| Formula | Theory | Remark | Result |
|---|---|---|---|
| Ag(001) coating on Sn-terminated orthorhombic perovskite-type SrSnO3(010) | r²SCAN+rVV10 | this method failed a lab check: a work of adhesion's change between two substrates | ideal work of separation 1.28 J/m²; W_ad (capped at 2γ_metal) 1.28 J/m²; wetting angle θ 90.7 degrees |
| TaSb2(10-1) (C2/m)/La(0001) (P63/mmc) interface | r²SCAN+rVV10 | - | ideal work of separation 2.29 J/m²; d_min (film–substrate) 2.99 Å; ΔΦ (TaSb2 relative to La) 1.55 eV |
| Fe(110) on Sc2O3(110) (bixbyite structure) | r²SCAN+rVV10 | - | equilibrium interface separation d_eq 1.78 Å |
| P4/nmm BaZrN2(001) on P42/mnm TiO2(100) | r²SCAN+rVV10 with HSE06 band edges | - | VBM of BaZrN2 relative to TiO2 2.70 eV; CBM of BaZrN2 relative to TiO2 1.31 eV |